- polar orthorhombic hafnium oxide (Pca2_1), bromine hopping between interstitial positions, q=+1: r2SCAN migration energy along [1 0 0] 1.14 eV, Em in the (0 1 0) plane (upper bound) 1.45 eV, upper limit of the migration energy for three-dimensional diffusion 2.39 eV
- C15 HfMo2, molybdenum hopping between interstitial positions, path: the easiest: r2SCAN on a learned potential's paths diffusion energy barrier 0.47 eV